PBEsol ΔSCF on r2SCAN+rVV10 geometries run on clean TiN(100) slab, O atom (bonded to C, and to Ti of the surface) of intact adsorbed CF3COOH, θ = 0.86 nm⁻² (remark: not checked against measurements; at best metastable, as a reacted form is lower) finished: core-level O 1s binding-energy shift (relative to O bonded to C in gaseous CF3COOH, after adding the adsorbate-free surface's work function) = -4.91 eV
HSE06 ΔSCF on r2SCAN+rVV10 geometries run on hydroxylated (-111) surface of monoclinic HfO2 with 2.3 terminal and 2.3 bridging OH groups per nm², O atom (bonded to N, and to Hf of the surface) of intact adsorbed N2O, θ = 0.76 nm⁻² (remark: not checked against measurements; less sure, as electrons probably drifted into a level that the hole pulls down) finished: core-level O 1s binding-energy shift (relative to O bonded to N in gaseous N2O) = -0.97 eV
r2SCAN ΔSCF run on amorphous InGaZnO4 quenched at 3 K/ps, O atom (of a hydroxyl; neighbours Ga at 1.87 Å (which has 4 O), Zn at 2.00 Å (4 O); H at 0.989 Å; 0.99 Å from the defect) at interstitial H (charge +1; as a hydroxyl; nearest metals Ga at 2.3 Å, Zn at 2.4 Å, Zn at 2.5 Å, Ga at 2.6 Å and Zn at 3.2 Å) (remark: a learned potential made the glass; without the cell's charged background, about 0.2 eV higher per unit of positive charge) finished: core-level O 1s binding-energy shift (relative to its element's mean in the defect-free film) = 1.50 eV
r2SCAN ΔSCF run on amorphous 2:2:1 indium-gallium-zinc oxide, O atom (of a hydroxyl; neighbours Ga at 2.02 Å (which has 5 O), Zn at 2.07 Å (4 O), In at 2.48 Å (6 O); H at 0.979 Å; 0.98 Å from the defect) at interstitial H (charge +1; as a hydroxyl; nearest metals Ga at 2.5 Å, Zn at 2.6 Å, In at 2.8 Å, In at 2.8 Å and In at 3.0 Å) (remark: a learned potential made the glass; without the cell's charged background, about 0.2 eV higher per unit of positive charge) finished: core-level O 1s binding-energy shift (relative to its element's mean in the defect-free film) = 1.70 eV
PBEsol ΔSCF on r2SCAN+rVV10 geometries run on α-cristobalite SiO2(101) surface with 4.9 single silanol groups per nm², O atom (in a molecule with no bond to the surface; bonded to H and C; donating an H bond to O) of intact adsorbed CF3COOH, θ = 0.61 nm⁻² (remark: not checked against measurements) finished: core-level O 1s binding-energy shift (relative to O bonded to H and C in gaseous CF3COOH) = -1.25 eV
PBEsol ΔSCF on HSE06 geometries run on amorphous ZrO2 on an amorphous Al2O3 substrate, O atom (bonded to 3 Al at 1.78 to 1.84 Å; 3.4 Å from the defect's centre; 4.6 Å into the amorphous Al2O3 from the interface) at an O vacancy (charge +2; 5.2 Å into the amorphous Al2O3 from the interface) in a stack (remark: atoms' shifts narrowly missed their lab check; one small model of the interface; includes a wider rearrangement of the stack) finished: core-level O 1s binding-energy shift (relative to the same atom without the defect) = 1.64 eV, initial-state part of the O 1s shift (relative to the same atom without the defect) = 1.39 eV, final-state (screening) part of the O 1s shift (relative to the same atom without the defect) = 0.25 eV
HSE06 ΔSCF run on amorphous SiO2 on an amorphous InGaZnO4 substrate, O atom (bonded to 1 H at 1.00 Å, 1 Si at 1.68 Å and 1 Ga at 2.15 Å; bonded to the added H; 0.6 Å into the amorphous InGaZnO4 from the interface) at interstitial H (charge +1; at the interface) in a stack (remark: atoms' shifts narrowly missed their lab check; one small model of the interface; includes a wider rearrangement of the stack) finished: core-level O 1s binding-energy shift (relative to the same atom without the defect) = 1.39 eV
RPBE ΔSCF on r2SCAN+rVV10 geometries run on clean RuAl(110) slab, O atom (bonded to C and Al, and to Al of the surface) of intact adsorbed AlMe2(OiPr), θ = 1.00 nm⁻² (remark: not checked against measurements; at best metastable, as a reacted form is lower) finished: core-level O 1s binding-energy shift (relative to O bonded to C and Al in gaseous AlMe2(OiPr), after adding the adsorbate-free surface's work function) = -0.61 eV
r2SCAN ΔSCF on HSE06 geometries run on structural model 2 of SiO2 on (001)-oriented Si, O atom (bonded to 2 Si at 1.62 to 1.64 Å with an angle of 139°; 3.2 Å from the defect's centre; 1.6 Å into the amorphous SiO2 from the interface) at a Si dangling bond (backed by three Si, a centre of the Pb family) (charge -1; 1.2 Å into the Si from the interface) in a stack (remark: atoms' shifts narrowly missed their lab check; one small model of the interface) finished: core-level O 1s binding-energy shift (relative to the same atom without the defect) = -0.74 eV
PBEsol ΔSCF on r2SCAN+rVV10 geometries run on hydroxylated hexagonal La2O3(0001), with 10.0 OH per nm², surface O atom (bonded to H and 3 La; 0.2 Å below the adsorbate-free surface's top heavy atom) beside the adsorbed product of the step O-H* + MoO2Cl2 → O-MoO2Cl* + HCl, coverage 0.83 per nm² (remark: its lab check passed, but had no case like this; one of several forms of this termination; the surface is metastable, as it has a lower form; the substrate's O line converged slowly; the product may have lower forms; a little less sure, as it converged slowly) finished: core-level O 1s binding-energy shift (relative to the substrate's own line) = 2.02 eV
PBEsol ΔSCF on HSE06 geometries run on amorphous Al2O3 on an amorphous SiO2 substrate, O atom (bonded to 1 H at 0.98 Å and 2 Al at 1.80 to 1.81 Å; bonded to the added H; 0.5 Å into the amorphous SiO2 from the interface) at interstitial H (charge +1; 1.5 Å into the amorphous SiO2 from the interface) in a stack (remark: atoms' shifts narrowly missed their lab check; one small model of the interface; includes a wider rearrangement of the stack; includes this model's interface dipole) finished: core-level O 1s binding-energy shift (relative to the mean line inside the amorphous Al2O3 without the defect) = 2.51 eV, initial-state part of the O 1s shift (relative to the mean line inside the amorphous Al2O3 without the defect) = 1.83 eV, final-state (screening) part of the O 1s shift (relative to the mean line inside the amorphous Al2O3 without the defect) = 0.68 eV
r2SCAN ΔSCF run on m-phase HfO2(010) film between TiN(001) contacts with 7.5 added oxygen atoms per square nanometer, O atom (bonded to 1 Ti at 1.95 Å and 2 Hf at 2.13 to 2.17 Å; 1.6 Å from the defect's centre; 1.9 Å into the monoclinic HfO2(010) from the electrode's outer plane) at an O vacancy (2.1 Å into the monoclinic HfO2(010) from the electrode's outer plane) in a stack (remark: atoms' shifts narrowly missed their lab check; one small model of the interface; includes a wider rearrangement of the stack; the shift's zero is unsure by a few tenths of an eV) finished: core-level O 1s binding-energy shift (relative to the mean line 3 to 5.5 Å from the metal in the monoclinic HfO2(010) without the defect) = -0.10 eV